Calculated properties

Crystal & Space group & Case & Method & Remark & Result \\
\hline
HfTa2MoC3 & R3m & (11-20) surface, 7.8 Å film & r2SCAN+SOC & - & electron work function 3.87 eV \\
Pb$_{4}$S$_{2}$SeTe & R$\bar{3}$m & - & MACE-MPA-0 (machine-learned potential) & - & ΔH$_{f}$ -0.51 eV atom⁻¹ \\
Ga$_{6}$Al$_{2}$P$_{5}$Sb$_{3}$ & R3m & - & PBEsol0 & - & calculated largest gap near E$_{F}$ 0.886 eV; calculated E$_{gap}$ (HOMO-LUMO) 0.886 eV \\
CsCl2 & I4/mmm & (110) surface, 10.0 Å film & HSE12s & doubtful: it includes the strain energy of another functional's geometry & surface formation energy 0.08 J m⁻² \\
BaMgH$_{4}$ & Cmcm & - & DFT (r2SCAN) & - & ΔH$_{f}$ -0.50 eV atom⁻¹ \\
Co$_{2}$Pt & - & (001) thin film, approx. thickness 11 Å, Fe instead of the outermost Co & hybrid DFT (HSE06) & - & electron work function 4.71 eV \\
CsRb$_{2}$OsO$_{4}$ & I$\bar{4}$m2 & substitutional Rh on the Os site ($\mathrm{Rh_{Os}}$), 1/4 substitution & r2SCAN+D3(BJ) & - & total spin magnetic moment of the cell 4.995 μB; maximum atom-resolved spin moment 1.450 μB \\
ZrSn$_{2}$S$_{4}$Se$_{2}$ & C2/m & 2D sheet, 1 ML & rVV10 & - & EA 5.85 eV \\
Y$_{2}$ZnIn & P4/mmm & - & r2SCAN+SOC & - & DOS within ~0.2 eV of E$_{F}$ 0.645 states/eV per atom; average Fermi velocity 3.776 10⁵ m/s \\
PbCdZn$_{2}$Se$_{4}$ & I$\bar{4}$ & - & HISS & - & calculated min. direct gap 2.807 eV \\
Zr$_{3}$Nb$_{2}$N$_{5}$ & C2/m & (110) surface, 12.0 Å thick & r2SCAN+SOC & - & DOS within ~0.2 eV of E$_{F}$ 0.325 states/eV per atom \\
perovskite lanthanum lutetium oxide & - & substitutional Ti on the Lu site ($\mathrm{Ti_{Lu}}$), 1/8 substitution & r2SCAN+rVV10 & doubtful: it includes the strain energy of another functional's geometry & substitutional energy 1.78 eV \\
Zn$_{8}$SSe$_{7}$ & P1 & substitutional Cd on the Zn site ($\mathrm{Cd_{Zn}}$) (site 3 of 6), 1/24 substitution & M06 & - & calculated largest gap near E$_{F}$ 3.050 eV; calculated E$_{gap}$ (HOMO-LUMO) 3.050 eV \\
Hf$_{2}$MoPd & P4/mmm & (110) surface, 9.3 Å thick & DFT (r2SCAN) & - & DOS within ~0.2 eV of E$_{F}$ 0.976 states/eV per atom \\
Hf3IrAl3Si2 & P-62m & (10-10) surface, 17.0 Å film & r2SCAN+D3(BJ) & - & surface formation energy 1.92 J m⁻² \\
V$_{15}$Co & Cmmm & neutral vanadium vacancy ($\mathrm{Vac_{V}}$) (site 4 of 7), supercell size: 32 atoms, chemical potential limit: Co-rich & DFT (PBEsol) & - & E$_{form}$ 2.88 eV \\